First-principles data

[B2GP-PLYP-D3(BJ)//ωB97X-D3(BJ)] the gas-phase dissociative ionization e⁻ + Sn(NMe2) → Sn⁺ + NMe2 + 2 e⁻ (remark: not checked against measurements): thermochemical reaction threshold ΔE(0 K) = 9.67 eV
[ωB97M-V//ωB97X-D3(BJ)] gas-phase ion-pair formation e⁻ + Mo(O)EtCl → Mo(O)Et⁺ (rearranged) + Cl⁻ + e⁻ (remark: not checked against measurements; a ground state's spin is unsure): thermochemical reaction threshold ΔE(0 K) = 8.14 eV
[ωB97M-V//ωB97X-D3(BJ)] gas-phase dissociative electron attachment e⁻ + Ga(O)Me → GaO + CH3⁻ (remark: not checked against measurements): thermochemical reaction threshold ΔE(0 K) = 2.82 eV
[CCSD(T)//ωB97X-D3(BJ)] gas-phase EI fragmentation pathway IrH2Cl + e⁻ → IrH2 + Cl⁺ + 2e⁻ (remark: not checked against measurements): thermochemical reaction threshold ΔE(0 K) = 16.28 eV
[ωB97M-V//ωB97X-D3(BJ)] gas-phase dissociative electron attachment e⁻ + InMe(tBu) → InMe + tBu⁻ (remark: not checked against measurements): thermochemical reaction threshold ΔE(0 K) = 0.79 eV
[B2GP-PLYP-D3(BJ)//ωB97X-D3(BJ)] dissociative electron attachment to gas-phase TeI2 yielding I⁻ and TeI (remark: not checked against measurements): thermochemical reaction threshold ΔE(0 K) = -1.39 eV
[CCSD(T)//ωB97X-D3(BJ)] gas-phase EI fragmentation pathway InCl2(NSi2H6) + e⁻ → InCl(NSi2H6) + Cl⁺ + 2e⁻ (remark: not checked against measurements): thermochemical reaction threshold ΔE(0 K) = 16.69 eV
[ωB97M-V//ωB97X-D3(BJ)] the gas-phase dissociative electron attachment e⁻ + GaH3(NHMe2) → GaH2(NHMe2) + H⁻ (remark: not checked against measurements): thermochemical reaction threshold ΔE(0 K) = 2.80 eV
[PBE0-D3(BJ)//ωB97X-D3(BJ)] the gas-phase dissociative ionization e⁻ + RuCl2(CO)2 → RuCl(CO)2 + Cl⁺ + 2 e⁻ (remark: not checked against measurements): thermochemical reaction threshold ΔE(0 K) = 15.81 eV
[PBE0-D3(BJ)//ωB97X-D3(BJ)] dissociative electron attachment to gas-phase InCl2(OCH2CF3) yielding Cl⁻ and InCl(OCH2CF3) (remark: not checked against measurements): thermochemical reaction threshold ΔE(0 K) = 0.14 eV
[B2GP-PLYP-D3(BJ)//ωB97X-D3(BJ)] electron-impact ion-pair formation from gas-phase B(SiH3)3 yielding B(SiH3)2⁺ and SiH3⁻ (remark: not checked against measurements): thermochemical reaction threshold ΔE(0 K) = 9.41 eV
[B2GP-PLYP-D3(BJ)//ωB97X-D3(BJ)] electron-impact cracking of AlH2I gas to AlH2⁺ + I + 2e⁻ (remark: not checked against measurements): thermochemical reaction threshold ΔE(0 K) = 10.66 eV
[B2GP-PLYP-D3(BJ)//ωB97X-D3(BJ)] electron-induced heterolytic cleavage OsCl4 → OsCl3⁺ + Cl⁻ in the gas phase (remark: not checked against measurements; a ground state's spin is unsure): thermochemical reaction threshold ΔE(0 K) = 7.93 eV
[CCSD(T)//ωB97X-D3(BJ)] the gas-phase dissociative ionization e⁻ + TaHF2 → TaF2 + H⁺ + 2 e⁻ (remark: not checked against measurements; a ground state's spin is unsure): thermochemical reaction threshold ΔE(0 K) = 16.73 eV
[B2GP-PLYP-D3(BJ)//ωB97X-D3(BJ)] dissociative electron attachment to gas-phase HOCl yielding H⁻ and ClO (remark: not checked against measurements): thermochemical reaction threshold ΔE(0 K) = 3.44 eV
[r2SCAN-D4//ωB97X-D3(BJ)] the gas-phase dissociative electron attachment e⁻ + SiMe3(Me-amd) → SiMe3⁻ + Me-amd, Me-amd: N,N'-dimethylacetamidinato (remark: not checked against measurements): thermochemical reaction threshold ΔE(0 K) = 3.05 eV